Calculated properties

[optPBE-vdW] SnTiNb2S8 (tin titanium niobium sulfide) (space group Cm), two-dimensional (2D) nanosheet, 1 layer thick: mean density of states in a window of roughly ±0.2 eV centred on EF = 0.430 states/eV per atom
[LDA] YCo4Sn2Ge4 (yttrium cobalt tin germanide) (space group I-42m), (001)-oriented surface, 12.5 Å slab (remark: doubtful: the average over energy may be far from the value at the Fermi level itself, and can even change the other way): mean density of states in a window of roughly ±0.2 eV centred on EF = 0.628 states/eV per atom
[v2-sregTM] Nb2MoSe6 (space group C2/m), sheet, 2 layers: mean density of states in a window of roughly ±0.2 eV centred on EF = 0.295 states/eV per atom
[MS-B86bl] VCr (space group Fd-3m): mean density of states in a window of roughly ±0.2 eV centred on EF = 0.959 states/eV per atom, mean Fermi speed = 4.463 10⁵ m/s
[HSE06] MnCuGa intermetallic (space group P-6m2), (11-20)-oriented surface, 8.1 Å slab: mean density of states in a window of roughly ±0.2 eV centred on EF = 0.306 states/eV per atom, spin polarization near EF = -28.32 %, largest local spin magnetic moment μ_spin = 4.194 μB
[r2SCAN] SrSc2In3 intermetallic (space group P4/mmm), (101)-oriented surface, 6.9 Å slab: mean density of states in a window of roughly ±0.2 eV centred on EF = 0.669 states/eV per atom
[TM] Mn3Fe4 intermetallic (space group C2/m), (100)-oriented surface, 8.0 Å slab: mean density of states in a window of roughly ±0.2 eV centred on EF = 1.173 states/eV per atom, spin polarization near EF = 40.95 %, largest local spin magnetic moment μ_spin = 2.789 μB
[TASK] RhIn4 (space group P4/mmm): mean density of states in a window of roughly ±0.2 eV centred on EF = 0.460 states/eV per atom
[r2SCAN] BaSr2Cu intermetallic, film, in (11-20) orientation,, thickness: approx. 9 Å, indexing: ordered cell: mean density of states in a window of roughly ±0.2 eV centred on EF = 1.371 states/eV per atom
[SOGGA] HfTiN (hafnium titanium nitride) (space group P3m1), (11-20)-oriented surface, 15.5 Å slab: mean density of states in a window of roughly ±0.2 eV centred on EF = 0.839 states/eV per atom
[r2SCAN] ScZr4Ru5 intermetallic (space group P4/mmm), (110)-oriented surface, 4.6 Å slab (remark: doubtful): mean density of states in a window of roughly ±0.2 eV centred on EF = 0.750 states/eV per atom
[r2SCAN] Ti3Co2Cu3 intermetallic (space group P-62m): mean density of states in a window of roughly ±0.2 eV centred on EF = 0.573 states/eV per atom
[vdW-DF-cx] PdNiSn, (010) film, about 9 Å thick (on the ordered crystal's own axes), with Au for the outermost Pd: mean density of states in a window of roughly ±0.2 eV centred on EF = 0.462 states/eV per atom
[MS-B86bl] NbPt6Ni2 intermetallic, film, in (100) orientation,, about 11 Å thick, orientation given in the ordered crystal's axes, with gold in place of the outermost platinum: mean density of states in a window of roughly ±0.2 eV centred on EF = 0.828 states/eV per atom
[HSE06] Ti2TaMn intermetallic (space group P4/mmm): mean density of states in a window of roughly ±0.2 eV centred on EF = 0.568 states/eV per atom, mean Fermi speed = 4.325 10⁵ m/s
[r2SCAN] TiNb2Ga4 intermetallic (space group I4/mmm): mean density of states in a window of roughly ±0.2 eV centred on EF = 0.281 states/eV per atom